DFT results

crystal & space group & method & result \\
\hline
SrZrTe3 & Pnma, #62 & HSE06 & theoretical band-gap energy 0.00 eV \\
LiBe2AlS4 & I-42m, #121 & r²SCAN & formation energy -1.29 eV/atom \\
CsAlO2 & I4/mmm, #139 & r²SCAN0 & theoretical smallest valence-to-conduction band separation at the same k-point 5.93 eV; theoretical density 4.50 g/cm^3; formation energy with respect to competing phases 77 meV atom⁻¹ \\
Ru2HfGe & Fm-3m, #225 & r²SCAN+rVV10 & V/N 14.9 Å3/atom \\